DFT results

Compound & Space group & System & Method & Remark & Result \\
\hline
(1 1 0) SnTiS$_4$ surface & #74 & 7.5 Å film & PBEsol & - & electron affinity 5.51 eV \\
FeCo4 & I4/mmm & (110) surface, 5.3 Å film & PBE & - & ⟨d$_{NN}$⟩ 2.453 Å; slab thickness between the outermost nuclei 3.536 Å; closest atom–atom distance 2.435 Å \\
(11-20) Al$_5$CuNiPt$_2$ surface & #156 & 6.1 Å film & PBE & doubtful: it includes the strain energy of another functional's geometry & γ$_{surf}$ 1.40 J m⁻² \\
(0 1 0) Ga$_2$InAs$_3$ surface & #44 & 12.5 Å film & PBE+D3 & - & electron affinity 3.96 eV \\
PdSe2 & Pa-3 & (111) surface, 7.3 Å film & PBE & - & density of states N(E) averaged over approximately E$_F$ ± 0.2 eV 0.676 states/eV per atom \\
GaLiS$_2$ & #164 & - & PET-OMAD-S (machine-learned potential) & - & formation energy -0.93 eV atom⁻¹ \\
Sb$_4$Se$_3$TeS$_2$ & #8 & - & PBE+D3(BJ) & - & electron effective mass m* 0.25 mₑ \\
Si$_6$SnGe$_5$ & #157 & - & r2SCAN & - & electron effective mass m* 0.35 mₑ \\
CuNi$_2$Ru$_2$ & #12 & - & PBEsol & - & cell length a 8.569 Å; lattice constant b 2.581 Å; unit cell dimension c 6.247 Å; D$_{calc}$ 10.70 g/cm^3; ⟨d$_{NN}$⟩ 2.489 Å; ∠(a, c) of the conventional cell 120.6 deg \\
Pb$_3$Si$_2$C$_3$ & #156 & atomically thin sheet, 1 layer & PET-MAD-S 1.6 (machine-learned potential) & doubtful: it includes the strain energy of another functional's geometry & formation energy 0.58 eV atom⁻¹ \\
(1 0 0) NbGaO$_4$ surface & #119 & 5.7 Å film & HSE06@PBE & - & calculated energy band gap 3.91 eV \\
Ga$_2$TeSe & #186 & atomically thin sheet, 2 layers & PBE+D3(BJ) & - & cleavage energy 0.32 J m⁻² \\
PtSn & - & (10-10) film, about 7 Å thick, with Pb for the outermost Sn & LDA & - & density of states N(E) averaged over approximately E$_F$ ± 0.2 eV 0.458 states/eV per atom \\
Br5 Cs3 Zn1 & I4/mcm & point defect $\mathrm{Cu_{Zn}}$, on 1 of 4 sublattice sites & PBEsol & - & net spin magnetic moment per cell 1.001 μ_B; maximum local spin moment 0.422 μ_B \\
In$_3$Al$_2$ScN$_6$ & #8 & - & PBE & doubtful: it includes the strain energy of another functional's geometry & formation energy -0.63 eV atom⁻¹ \\
γ-GaSe & - & atomically thin sheet, 2 layers & MACE-MPA-0+D3(BJ) (machine-learned potential) & - & cleavage energy 0.34 J m⁻² \\